First-principles data

We ran r2SCAN on Ti2W2Mn (space group I4/mmm) and found that its enthalpy of formation is -0.1 eV/atom.

We ran r2SCAN on Sr3Cu2TaO9 (space group P-3m1) and found that its ρλ product along the least favorable axis is 36.1 ×10⁻¹⁶ Ω m².

We ran r2SCAN+rVV10 on sodium rhenium bromide (NaReBr6) (space group C2/m, No. 12) and found that its size of the spin moment per rhenium atom with spin-orbit interaction included is 1.34 μ_B and its total spin moment (SOC included) is 1.95 μB per formula unit.

We ran r2SCAN on intermetallic TaNiPtZn (space group F-43m, No. 216) and found that its NN Ni–Zn separation is 2.65 angstrom, its NN Ta–Ni separation is 2.65 angstrom and its NN Ta–Pt separation is 2.65 angstrom.

When Co3O5F (space group P2/m, No. 10) is calculated with r2SCAN+U, the number of 3d electrons per cobalt atom in filled states is 7.0, the occupied Co 3d band centre relative to EF is -3.54 eV, the number of 2p electrons per oxygen atom in filled states is 4.8, the occupied O 2p band centre relative to EF is -3.92 eV, the number of 2p electrons per fluorine atom in filled states is 5.6 and the occupied F 2p band centre relative to EF is -5.93 eV.

When Sr3Ag3Zn8 (space group Immm) is calculated with r2SCAN, the absorption cross section per unit volume of a small sphere in water from 400 to 700 nm is 20 μm²/μm³ and the absorption cross section per unit volume of a small sphere in water from 700 to 1350 nm is 3.3 μm²/μm³.

When palladium gallium chromium oxide (PdGaCrO6) (space group P4_2nm, No. 102) is calculated with r2SCAN, the mean atoms-in-molecules (AIM) basin volume for Pd is 10.6 Å^3, the mean atoms-in-molecules (AIM) basin volume for Ga is 6.8 Å^3, the mean atoms-in-molecules (AIM) basin volume for Cr is 6.4 Å^3 and the mean atoms-in-molecules (AIM) basin volume for O is 10.9 Å^3.

When intermetallic Hf4Pd (space group I4/mmm, No. 139) is calculated with r2SCAN, the absorption cross section per unit volume of a small sphere in water from 400 to 700 nm is 18 μm²/μm³ and the absorption cross section per unit volume of a small sphere in water from 700 to 1350 nm is 4.8 μm²/μm³.